First-principles data

gallium tribromide [P21/c]
functional: r2SCANh
calculated E_g (direct): 4.62 eV

TlAsS2 [P21/c]
functional: GGA-PBE
calculated E_g (direct): 1.75 eV
observed: band gap = 1.8 eV (lorandite)

cesium bismuth telluride [C2/m]
functional: r2SCAN0
calculated E_g (direct): 1.48 eV
observed: band gap = 0.08 eV (approximate)

carbon [Fd-3m]
functional: revPBE+D3
calculated E_g (direct): 5.63 eV
observed: smallest direct gap = 7.4 eV (diamond, 300 K)